At the DFT (r2SCAN) level, an O vacancy near the interface of Hf0.5Zr0.5O2/SiO2 on Si(001) (1.7 Å into the amorphous SiO2 from interface 3, the second interface of SiO2 with Hf0.5Zr0.5O2, at a site bonded to 2 Si) (remark: one site in one model; a metastable level in HSE06; not converged with the cell's size; the same calculation in HSE06 missed its lab check) shows an ε(+2/+1) − E_VBM, Si of 0.64 eV.

At the hybrid DFT (HSE06) level, a trivalent silicon defect bonded to three oxygen atoms near the SiO2/Si(001) interface in model 4 (3.3 Å into the a-SiO2 from interface 1) (remark: one site in one model; its depth differs with its charge; this method missed its lab check) shows an ε(+1/0) − E_VBM, Si of 0.83 eV.

At the HISS level, oxygen vacancy near the HfO2/Si(001) interface (HfO2 on the top face of Si(001), site bonded to 1 Hf plus 2 Si in the amorphous HfO2, 0.3 Å from interface 1) (remark: one site in one model; one charge is only metastable; the defect moves or rebonds away from this site; a nearby site is lower; the same calculation in HSE06 missed its lab check) shows an ε(+1/0) − E_VBM, Si of -0.37 eV.

According to DFT (r2SCAN), an O vacancy near the interface in HfO2/SiO2/Si(110) (Hf-coordinated site (CN = 3) in a-HfO2, d = 4.8 Å from interface 2, the first SiO2/HfO2 junction) (remark: one site in one model; one charge is only metastable; the same calculation in HSE06 missed its lab check) has an ε(+1/0) − E_VBM, Si of 1.06 eV.

At the TASK level, nitrogen vacancy near the Si3N4/Si(111) interface (a-Si3N4 side, 5.1 Å from interface 2, site with 3 Si nearest neighbors) (remark: one site in one model; one charge is only metastable; not converged with the cell's size; the same calculation in HSE06 missed its lab check) shows an ε(+1/0) − E_VBM, Si of 1.57 eV.

According to HISS, oxygen vacancy near the Si4O5N2/Si(001) interface (a-Si4O5N2 side, 2.7 Å from interface 2, site with 2 Si nearest neighbors) (remark: one site in one model; one charge is only metastable; a lower state of another sort isn't counted; the same calculation in HSE06 missed its lab check) has an ε(+2/+1) − E_VBM, Si of -0.19 eV and an ε(+2/0) − E_VBM, Si of -0.23 eV.

At the hybrid DFT (HSE06) level, oxygen vacancy near the Al2O3/Si(001) interface (bottom Si(001)/a-Al2O3 interface #2, 3.8 Å into the a-Al2O3, site bonded to 3 Al) (remark: one site in one model; a metastable level; includes a wider rearrangement of the stack; not converged with the cell's size; an unsure charge correction; a lower structure may be missing; this method missed its lab check) shows an ε(+2/+1) − E_VBM, Si of 0.85 eV, an E_CBM(Si) − ε(+2/+1) of 0.28 eV, a (+2/+1) charge transition level above the a-Al2O3 VBM of 3.96 eV and a (+2/+1) charge transition level below the CBM of amorphous Al2O3 of 1.47 eV.

According to HISS, a twofold-coordinated N with a dangling bond (bonded to two Si) near the Si2N2O/Si(001) interface (3.2 Å into the a-Si2N2O from interface 2) (remark: one site in one model; one charge is only metastable; the same calculation in HSE06 missed its lab check) has an ε(+1/0) − E_VBM, Si of -0.98 eV.